{"compound": "MgSc3O", "space_group": "Pm-3m", "system": "+3% shear strain between [110] and [001]", "method": "HSE", "remark": "without LO-TO splitting", "top zone-centre optical mode [cm^-1]": 407}
{"compound": "AlCrS3", "space_group": "Cmc2_1", "system": "constrained to the CrAlSe3 lattice", "method": "rVV10", "remark": "without LO-TO splitting", "top zone-centre optical mode [cm^-1]": 420}